Computed values

SnSi₅ (space group Cmc2₁) / DFT-PBE / density: 2.971 g/cm³ / mean distance to the nearest neighbour: 2.398 Å / lattice constant a: 3.979 Å / lattice constant b: 11.10 Å / lattice constant c: 13.11 Å / mean distance from the Sn site to its 4 nearest neighbours: 2.577 Å
RbNi₄In₆ (space group P6̄m2) / DFT-r2SCAN / density: 7.735 g/cm³ / mean distance to the nearest neighbour: 2.695 Å / lattice constant a: 7.596 Å / lattice constant c: 4.336 Å / mean distance from the Ni site to its first shell of neighbours: 2.694 Å
PbHgSSe (space group Pmm2) / DFT-r2SCAN / density: 6.614 g/cm³ / mean distance to the nearest neighbour: 2.685 Å / lattice constant a: 4.402 Å / lattice constant b: 4.606 Å / lattice constant c: 6.424 Å / mean distance from the Hg site to its 4 nearest neighbours: 2.650 Å
GaAl2P3 (space group I-4m2) / DFT-PBEsol / density: 2.946 g/cm³ / mean distance to the nearest neighbour: 2.363 Å
La₂Hg (space group P6₃/mmc) / DFT-r2SCAN / density: 8.391 g/cm³ / mean distance to the nearest neighbour: 3.317 Å / lattice constant a: 5.459 Å / lattice constant c: 7.336 Å / mean distance from the Hg site to its 11 nearest neighbours: 3.516 Å
YSc₂Ga₃N₆ (space group P3m1) / DFT-PBEsol / density: 6.040 g/cm³ / mean distance to the nearest neighbour: 2.191 Å / lattice constant a: 3.152 Å / lattice constant c: 15.09 Å / mean distance from the Ga site to its 6 nearest neighbours: 2.170 Å
Cr3Ge (space group Pm-3n), -2% biaxial strain in the (001) plane / DFT-PBE / density: 8.099 g/cm³ / mean distance to the nearest neighbour: 2.327 Å / shortest distance from Cr to its first shell of neighbours: 2.236 Å / longest distance from Cr to its first shell of neighbours: 2.817 Å / strain normal to the (001) plane: 1.272 %; vs experiment: unstrained Cr3Ge (cubic, Pm-3n): density = 7.28 g/cm³
Cu₃AgBr₄ (space group P4̄3m), under biaxial strain of -1% in the (001) plane / DFT-PBE / density: 5.057 g/cm³ / mean distance to the nearest neighbour: 2.522 Å / shortest distance from Ag to its first shell of neighbours: 2.701 Å / longest distance from Ag to its first shell of neighbours: 2.701 Å / strain normal to the (001) plane: 1.544 %